{"formula": "fluorinated monoclinic HfO2(-111), with 18.3 F per nm²", "case": "surface Hf atom (bonded to 3 O and 4 F, and to S of the adsorbate; 2.1 Å below the adsorbate-free surface's top heavy atom) beside intact adsorbed BuSH, coverage 0.76 per nm²", "xc": "r²SCAN on r²SCAN+rVV10 geometries", "remark": "the surface is metastable, as it has a lower form; a bond of the surface opens", "Bader charge of Hf (ground state) [e]": 2.68}